{"compound": "isolated slab with 6 metal-atom layers built from bulk ferroelectric Pca21 HfO2 in the (100) orientation", "system": "c-polar, 1×2 surface cell (51 Å²), clean faces, 1 Al_Hf + 1 H_i, both at the second cation layer", "method": "r²SCAN+rVV10", "remark": "not checked against measurements; includes a lasting rearrangement of the host", "mean change on doping in the bond vectors of cation layer 1, counted from the face near the dopants [Å]": 0.62, "mean change on doping in the bond vectors of cation layer 2, counted from the face near the dopants [Å]": 0.31, "mean change on doping in the bond vectors of cation layer 3, counted from the face near the dopants [Å]": 0.07, "mean change on doping in the bond vectors of cation layer 4, counted from the face near the dopants [Å]": 0.03, "mean change on doping in the bond vectors of cation layer 5, counted from the face near the dopants [Å]": 0.02, "mean change on doping in the bond vectors of cation layer 6, counted from the face near the dopants [Å]": 0.01}
{"compound": "a free-standing (111) film of 6 cation layers cut from polar orthorhombic (Pca21) ZrO2", "system": "polar axis c, with 1 × (OH⁻ added on the positive face and H⁺ added on the negative face), doped with 2 N for O and 1 O vacancy per 46 Å² cell, dopants in the middle layers", "method": "r²SCAN+rVV10", "remark": "not checked against measurements; the doped film is only metastable", "mean bond-vector displacement upon doping in cation plane 1, counted from the positive polarization face [Å]": 0.03, "mean bond-vector displacement upon doping in cation plane 2, counted from the positive polarization face [Å]": 0.14, "mean bond-vector displacement upon doping in cation plane 3, counted from the positive polarization face [Å]": 0.60, "mean bond-vector displacement upon doping in cation plane 4, counted from the positive polarization face [Å]": 0.35, "mean bond-vector displacement upon doping in cation plane 5, counted from the positive polarization face [Å]": 0.09, "mean bond-vector displacement upon doping in cation plane 6, counted from the positive polarization face [Å]": 0.02}
{"compound": "freestanding (001)-oriented monoclinic ZrO2 (P21/c) thin film with a thickness of 6 cation layers", "system": "2×1 cell with bare faces: 1 Al substituted for Zr, 1 H_i, 54 Å² cell, dopant layer = outermost cation layer", "method": "r²SCAN+rVV10", "remark": "not checked against measurements; includes a lasting rearrangement of the host", "mean change on doping in the bond vectors of cation layer 1, counted from the face near the dopants [Å]": 0.80, "mean change on doping in the bond vectors of cation layer 2, counted from the face near the dopants [Å]": 0.33, "mean change on doping in the bond vectors of cation layer 3, counted from the face near the dopants [Å]": 0.10, "mean change on doping in the bond vectors of cation layer 4, counted from the face near the dopants [Å]": 0.04, "mean change on doping in the bond vectors of cation layer 5, counted from the face near the dopants [Å]": 0.03, "mean change on doping in the bond vectors of cation layer 6, counted from the face near the dopants [Å]": 0.02}
{"compound": "isolated slab with 6 metal-atom layers built from bulk ferroelectric Pca21 Hf0.5Zr0.5O2 in the (100) orientation", "system": "polarization along c, layer-ordered Hf/Zr, 1×2 surface cell, clean faces, 1 Ba on Hf sites and 1 O vacancy per 51 Å², dopants in the second cation layer on the side whose vacuum level was lower in the undoped film", "method": "r²SCAN+rVV10", "remark": "not checked against measurements; includes a lasting rearrangement of the host", "dopant-induced mean bond-vector change of cation layer 1 (layers counted from the face with the higher vacuum level prior to doping) [Å]": 0.01, "dopant-induced mean bond-vector change of cation layer 2 (layers counted from the face with the higher vacuum level prior to doping) [Å]": 0.02, "dopant-induced mean bond-vector change of cation layer 3 (layers counted from the face with the higher vacuum level prior to doping) [Å]": 0.04, "dopant-induced mean bond-vector change of cation layer 4 (layers counted from the face with the higher vacuum level prior to doping) [Å]": 0.18, "dopant-induced mean bond-vector change of cation layer 5 (layers counted from the face with the higher vacuum level prior to doping) [Å]": 0.55, "dopant-induced mean bond-vector change of cation layer 6 (layers counted from the face with the higher vacuum level prior to doping) [Å]": 0.59}
{"compound": "free-standing rutile (P42/mnm) TiO2(110) slab with 6 cation layers", "system": "(2×1) slab cell, clean, 2 Al-for-Ti substitution and 1 V_O per 38 Å² surface unit cell, dopants at the slab centre", "method": "r²SCAN+rVV10", "remark": "not checked against measurements", "average change in bond vectors upon doping, cation layer 1 counted inward from the surface, mean over both sides [Å]": 0.02, "average change in bond vectors upon doping, cation layer 2 counted inward from the surface, mean over both sides [Å]": 0.06, "average change in bond vectors upon doping, cation layer 3 counted inward from the surface, mean over both sides [Å]": 0.31}
{"compound": "isolated slab with 6 metal-atom layers built from bulk ferroelectric Pca21 Hf0.5Zr0.5O2 in the (100) orientation", "system": "polar axis c, Hf and Zr in alternate planes, 1×2 cell, bare, doped with 1 Ti for Hf per 51 Å² cell, dopants in the middle layers", "method": "r²SCAN+rVV10", "remark": "not checked against measurements; the doped film is only metastable", "dopant-induced mean bond-vector change of cation layer 1 (layers counted from the face with the higher vacuum level prior to doping) [Å]": 0.02, "dopant-induced mean bond-vector change of cation layer 2 (layers counted from the face with the higher vacuum level prior to doping) [Å]": 0.04, "dopant-induced mean bond-vector change of cation layer 3 (layers counted from the face with the higher vacuum level prior to doping) [Å]": 0.08, "dopant-induced mean bond-vector change of cation layer 4 (layers counted from the face with the higher vacuum level prior to doping) [Å]": 0.34, "dopant-induced mean bond-vector change of cation layer 5 (layers counted from the face with the higher vacuum level prior to doping) [Å]": 0.32, "dopant-induced mean bond-vector change of cation layer 6 (layers counted from the face with the higher vacuum level prior to doping) [Å]": 0.36}
{"compound": "freestanding (001)-oriented monoclinic Hf0.5Zr0.5O2 (P21/c) thin film with a thickness of 6 cation layers", "system": "Hf and Zr in alternate planes, 2×1 cell, bare, doped with 1 Ce for Hf per 53 Å² cell, dopants in the second cation layer at the face with the lower vacuum level before doping", "method": "r²SCAN+rVV10", "remark": "not checked against measurements", "dopant-induced mean bond-vector change of cation layer 1 (layers counted from the face with the higher vacuum level prior to doping) [Å]": 0.01, "dopant-induced mean bond-vector change of cation layer 2 (layers counted from the face with the higher vacuum level prior to doping) [Å]": 0.01, "dopant-induced mean bond-vector change of cation layer 3 (layers counted from the face with the higher vacuum level prior to doping) [Å]": 0.02, "dopant-induced mean bond-vector change of cation layer 4 (layers counted from the face with the higher vacuum level prior to doping) [Å]": 0.05, "dopant-induced mean bond-vector change of cation layer 5 (layers counted from the face with the higher vacuum level prior to doping) [Å]": 0.12, "dopant-induced mean bond-vector change of cation layer 6 (layers counted from the face with the higher vacuum level prior to doping) [Å]": 0.10}
{"compound": "isolated slab with 6 metal-atom layers built from bulk ferroelectric Pca21 Hf0.5Zr0.5O2 in the (001) orientation", "system": "polar axis c, Hf and Zr in alternate planes, 1×2 cell, with 2 × (OH⁻ added on the positive face and H⁺ added on the negative face), doped with 1 La for Hf and 1 F for O per 53 Å² cell, dopants in the middle layers", "method": "r²SCAN+rVV10", "remark": "not checked against measurements; includes a lasting rearrangement of the host", "mean bond-vector displacement upon doping in cation plane 1, counted from the positive polarization face [Å]": 0.02, "mean bond-vector displacement upon doping in cation plane 2, counted from the positive polarization face [Å]": 0.03, "mean bond-vector displacement upon doping in cation plane 3, counted from the positive polarization face [Å]": 0.07, "mean bond-vector displacement upon doping in cation plane 4, counted from the positive polarization face [Å]": 0.22, "mean bond-vector displacement upon doping in cation plane 5, counted from the positive polarization face [Å]": 0.40, "mean bond-vector displacement upon doping in cation plane 6, counted from the positive polarization face [Å]": 0.33}
{"compound": "isolated slab with 6 metal-atom layers built from bulk ferroelectric Pca21 HfO2 in the (111) orientation", "system": "polar c axis, 1×2 cell, 2 OH⁻ on the P+ face and 2 H⁺ on the P− face, 2 Y_Hf + 1 V_O per 90 Å² cell, Y in the outermost cation layer of the P− face", "method": "r²SCAN+rVV10", "remark": "not checked against measurements", "mean bond-vector displacement upon doping in cation plane 1, counted from the positive polarization face [Å]": 0.00, "mean bond-vector displacement upon doping in cation plane 2, counted from the positive polarization face [Å]": 0.00, "mean bond-vector displacement upon doping in cation plane 3, counted from the positive polarization face [Å]": 0.00, "mean bond-vector displacement upon doping in cation plane 4, counted from the positive polarization face [Å]": 0.02, "mean bond-vector displacement upon doping in cation plane 5, counted from the positive polarization face [Å]": 0.10, "mean bond-vector displacement upon doping in cation plane 6, counted from the positive polarization face [Å]": 0.42}
{"compound": "freestanding (-111)-oriented monoclinic Hf0.5Zr0.5O2 (P21/c) thin film with a thickness of 6 cation layers", "system": "Hf and Zr in alternate planes, with 2 H2O taken up on each face, doped with 2 Gd for Hf and 1 O vacancy per 44 Å² cell, dopants in the outermost cation layer at the face with the higher vacuum level before doping", "method": "r²SCAN+rVV10", "remark": "not checked against measurements; sensitive to the arrangement of H", "dopant-induced mean bond-vector change of cation layer 1 (layers counted from the face with the higher vacuum level prior to doping) [Å]": 0.39, "dopant-induced mean bond-vector change of cation layer 2 (layers counted from the face with the higher vacuum level prior to doping) [Å]": 0.08, "dopant-induced mean bond-vector change of cation layer 3 (layers counted from the face with the higher vacuum level prior to doping) [Å]": 0.03, "dopant-induced mean bond-vector change of cation layer 4 (layers counted from the face with the higher vacuum level prior to doping) [Å]": 0.01, "dopant-induced mean bond-vector change of cation layer 5 (layers counted from the face with the higher vacuum level prior to doping) [Å]": 0.01, "dopant-induced mean bond-vector change of cation layer 6 (layers counted from the face with the higher vacuum level prior to doping) [Å]": 0.00}
{"compound": "free-standing rutile (P42/mnm) TiO2(110) slab with 6 cation layers", "system": "2×1 cell with bare faces: 1 Ca substituted for Ti, 1 V_O, 38 Å² cell, dopant layer = 2nd cation layer from the surface", "method": "r²SCAN+rVV10", "remark": "not checked against measurements; includes a move of the O vacancy to the surface", "mean change on doping in the bond vectors of cation layer 1, counted from the face near the dopants [Å]": 1.02, "mean change on doping in the bond vectors of cation layer 2, counted from the face near the dopants [Å]": 0.42, "mean change on doping in the bond vectors of cation layer 3, counted from the face near the dopants [Å]": 0.07, "mean change on doping in the bond vectors of cation layer 4, counted from the face near the dopants [Å]": 0.03, "mean change on doping in the bond vectors of cation layer 5, counted from the face near the dopants [Å]": 0.01, "mean change on doping in the bond vectors of cation layer 6, counted from the face near the dopants [Å]": 0.01}
{"compound": "free-standing rutile (P42/mnm) TiO2(110) slab with 6 cation layers", "system": "2×1 cell with bare faces: 1 Ba substituted for Ti, 1 V_O, 38 Å² cell, dopant layer = 2nd cation layer from the surface", "method": "r²SCAN+rVV10", "remark": "not checked against measurements", "mean change on doping in the bond vectors of cation layer 1, counted from the face near the dopants [Å]": 0.13, "mean change on doping in the bond vectors of cation layer 2, counted from the face near the dopants [Å]": 1.15, "mean change on doping in the bond vectors of cation layer 3, counted from the face near the dopants [Å]": 0.21, "mean change on doping in the bond vectors of cation layer 4, counted from the face near the dopants [Å]": 0.10, "mean change on doping in the bond vectors of cation layer 5, counted from the face near the dopants [Å]": 0.03, "mean change on doping in the bond vectors of cation layer 6, counted from the face near the dopants [Å]": 0.01}
{"compound": "T-phase (P42/nmc) Hf0.5Zr0.5O2 (101) film with 6 layers of metal ions and vacuum on both sides", "system": "indexed on a 3.6 × 3.6 × 5.2 Å cell, Hf and Zr in alternate planes, with 2 H2O taken up on each face, doped with 2 N for O and 1 O vacancy per 45 Å² cell, dopants in the outermost cation layer at the face with the higher vacuum level before doping", "method": "r²SCAN+rVV10", "remark": "not checked against measurements; sensitive to the arrangement of H", "dopant-induced mean bond-vector change of cation layer 1 (layers counted from the face with the higher vacuum level prior to doping) [Å]": 0.46, "dopant-induced mean bond-vector change of cation layer 2 (layers counted from the face with the higher vacuum level prior to doping) [Å]": 0.19, "dopant-induced mean bond-vector change of cation layer 3 (layers counted from the face with the higher vacuum level prior to doping) [Å]": 0.06, "dopant-induced mean bond-vector change of cation layer 4 (layers counted from the face with the higher vacuum level prior to doping) [Å]": 0.02, "dopant-induced mean bond-vector change of cation layer 5 (layers counted from the face with the higher vacuum level prior to doping) [Å]": 0.01, "dopant-induced mean bond-vector change of cation layer 6 (layers counted from the face with the higher vacuum level prior to doping) [Å]": 0.00}
{"compound": "a free-standing (111) film of 6 cation layers cut from monoclinic (P21/c) ZrO2", "system": "bare, doped with 2 Y for Zr and 1 O vacancy per 49 Å² cell, dopants in the outermost cation layer", "method": "r²SCAN+rVV10", "remark": "not checked against measurements", "mean change on doping in the bond vectors of cation layer 1, counted from the face near the dopants [Å]": 0.42, "mean change on doping in the bond vectors of cation layer 2, counted from the face near the dopants [Å]": 0.17, "mean change on doping in the bond vectors of cation layer 3, counted from the face near the dopants [Å]": 0.04, "mean change on doping in the bond vectors of cation layer 4, counted from the face near the dopants [Å]": 0.01, "mean change on doping in the bond vectors of cation layer 5, counted from the face near the dopants [Å]": 0.01, "mean change on doping in the bond vectors of cation layer 6, counted from the face near the dopants [Å]": 0.00}
{"compound": "isolated slab with 6 metal-atom layers built from bulk ferroelectric Pca21 ZrO2 in the (100) orientation", "system": "polar axis c, 1×2 cell, bare, 2 In for Zr and 1 O vacancy per 51 Å² cell, dopants in the middle layers", "method": "r²SCAN+rVV10", "remark": "not checked against measurements; the doped film is only metastable", "average change in bond vectors upon doping, cation layer 1 counted inward from the surface, mean over both sides [Å]": 0.18, "average change in bond vectors upon doping, cation layer 2 counted inward from the surface, mean over both sides [Å]": 0.22, "average change in bond vectors upon doping, cation layer 3 counted inward from the surface, mean over both sides [Å]": 0.22}
{"compound": "a free-standing (101) film of 6 cation layers cut from tetragonal (P42/nmc) HfO2", "system": "indexed on a 3.6 × 3.6 × 5.2 Å cell, bare, doped with 1 Be for Hf and 1 O vacancy per 45 Å² cell, dopants in the second cation layer", "method": "r²SCAN+rVV10", "remark": "not checked against measurements; the doped film is only metastable", "mean change on doping in the bond vectors of cation layer 1, counted from the face near the dopants [Å]": 0.54, "mean change on doping in the bond vectors of cation layer 2, counted from the face near the dopants [Å]": 0.56, "mean change on doping in the bond vectors of cation layer 3, counted from the face near the dopants [Å]": 0.25, "mean change on doping in the bond vectors of cation layer 4, counted from the face near the dopants [Å]": 0.09, "mean change on doping in the bond vectors of cation layer 5, counted from the face near the dopants [Å]": 0.02, "mean change on doping in the bond vectors of cation layer 6, counted from the face near the dopants [Å]": 0.02}
{"compound": "a free-standing (110) film of 6 cation layers cut from rutile (P42/mnm) TiO2", "system": "2×1 cell, bare, doped with 1 Ge for Ti per 38 Å² cell, dopants in the second cation layer", "method": "r²SCAN+rVV10", "remark": "not checked against measurements", "mean change on doping in the bond vectors of cation layer 1, counted from the face near the dopants [Å]": 0.01, "mean change on doping in the bond vectors of cation layer 2, counted from the face near the dopants [Å]": 0.06, "mean change on doping in the bond vectors of cation layer 3, counted from the face near the dopants [Å]": 0.02, "mean change on doping in the bond vectors of cation layer 4, counted from the face near the dopants [Å]": 0.01, "mean change on doping in the bond vectors of cation layer 5, counted from the face near the dopants [Å]": 0.00, "mean change on doping in the bond vectors of cation layer 6, counted from the face near the dopants [Å]": 0.00}
{"compound": "T-phase (P42/nmc) ZrO2 (101) film with 6 layers of metal ions and vacuum on both sides", "system": "indices based on a 3.6 × 3.6 × 5.2 Å cell, adsorbate-free, 1 Ge on the Zr sublattice per 45 Å² cell, dopants at surface cation sites", "method": "r²SCAN+rVV10", "remark": "not checked against measurements", "mean change on doping in the bond vectors of cation layer 1, counted from the face near the dopants [Å]": 0.38, "mean change on doping in the bond vectors of cation layer 2, counted from the face near the dopants [Å]": 0.20, "mean change on doping in the bond vectors of cation layer 3, counted from the face near the dopants [Å]": 0.06, "mean change on doping in the bond vectors of cation layer 4, counted from the face near the dopants [Å]": 0.02, "mean change on doping in the bond vectors of cation layer 5, counted from the face near the dopants [Å]": 0.01, "mean change on doping in the bond vectors of cation layer 6, counted from the face near the dopants [Å]": 0.01}
{"compound": "isolated slab with 6 metal-atom layers built from bulk ferroelectric Pca21 ZrO2 in the (100) orientation", "system": "polar c axis, 1×2 surface cell (51 Å²), unpassivated, 1 Ca_Zr + 1 V_O per cell, Ca in the subsurface (second) cation layer", "method": "r²SCAN+rVV10", "remark": "not checked against measurements", "mean change on doping in the bond vectors of cation layer 1, counted from the face near the dopants [Å]": 0.69, "mean change on doping in the bond vectors of cation layer 2, counted from the face near the dopants [Å]": 0.68, "mean change on doping in the bond vectors of cation layer 3, counted from the face near the dopants [Å]": 0.19, "mean change on doping in the bond vectors of cation layer 4, counted from the face near the dopants [Å]": 0.05, "mean change on doping in the bond vectors of cation layer 5, counted from the face near the dopants [Å]": 0.02, "mean change on doping in the bond vectors of cation layer 6, counted from the face near the dopants [Å]": 0.01}